Task: estimate the HSE06 result for the (10-10) surface of TaAu5 [No. 189] (12.8 Å thin film).
Answer: vacuum work function 5.2 eV